Calculated properties

With HISS+SOC, we obtain for a Mo dopant on an Ir site in Ir-Al compound IrAl3 in P6_3/mmc (doped with 25% molybdenum) a density of states within about 0.4 eV of the Fermi level of 0.169 states/eV per atom.

With GGA-PBEsol, we obtain for the Ru-Ir-Co compound RuIr3Co2 in P-1 (remark: not the ground state) a density of states within about 0.4 eV of the Fermi level of 1.245 states/eV per atom, a spin polarisation near the Fermi level of -2.86 %, a shear modulus (Hill average) of 191.4 GPa, a Young's modulus (Hill average) of 474.8 GPa, a largest spin moment on one atom of 1.105 μB and a Poisson's ratio (Hill average) of 0.240.